Computed values

- Ti2MnRh2AuGa2 [P-4m2]: r2SCAN volumetric mass density 10.14 g/cm3, average nearest-neighbor distance 2.607 Å, cell length a 4.221 Å, c 6.366 Å, ⟨d⟩ from the Au site to its 14 NNs 2.858 Å
- Pt3PdNi4 [Pmm2]: PBEsol volumetric mass density 14.96 g/cm3, average nearest-neighbor distance 2.519 Å, cell length a 2.668 Å, unit cell dimension b 3.602 Å, c 10.70 Å, ⟨d⟩ from the Pt site to its 12 NNs 2.667 Å
- MgV4Co5 [P4/mmm]: PBEsol volumetric mass density 7.203 g/cm3, average nearest-neighbor distance 2.445 Å, cell length a 2.863 Å, c 14.71 Å, ⟨d⟩ from the V site to its 8 NNs 2.451 Å
- Pb3GeO [Pm-3m]: r2SCAN volumetric mass density 9.568 g/cm3, average nearest-neighbor distance 2.695 Å, cell length a 4.977 Å, ⟨d⟩ from the Pb site to its 2 NNs 2.488 Å